Calculated properties

When HfGeSi2O8 (P3) (-1.6% biaxial strain in the (0001) plane) is calculated with PBEsol, the electron effective mass m* is 0.64 m_e.
When Pt2Zr2TiHfSi6 (Cm) is calculated with HSE06, the theoretical electronic band gap is 0.00 eV.
We ran HSE06 on stillwellite-type lead borophosphate (ε_biax = +2.4% in the (10-10) plane) and found that its theoretical electronic band gap is 5.87 eV.
We ran MACE-MPA-0 (machine-learned potential) on Zn4Pd3Mn (P4/mmm) (ε_biax = -1% in the (001) plane) and found that its atomic volume is 14.3 Å^3/atom.
When ZnCdMg2S4 (P3m1) (ordered, space group P3m1, 10% unlike pairs) is calculated with mBJ, the theoretical electronic band gap is 3.36 eV.
When Cu2RhIrMo4 (P4/mmm) (-4.5% biaxial strain parallel to (001), zero out-of-plane strain) is calculated with PET-MAD-S 1.6 (machine-learned potential), the strain energy is 110.4 meV/atom and the half-trace of the in-plane stress tensor (compression negative) is -31.70 GPa.
We ran rev-vdW-DF2 on magnesium scandium sulfide (MgSc2S4) (R-3m) (lattice parameters set to MgAl2S4 values) (remark: doubtful) and found that its electron effective mass m* is 4.21 m_e.
We ran PET-OMat-S (machine-learned potential) on Co2Rh3V3 (Immm) (pressure: 12 GPa) and found that its atomic volume is 12.2 Å^3/atom.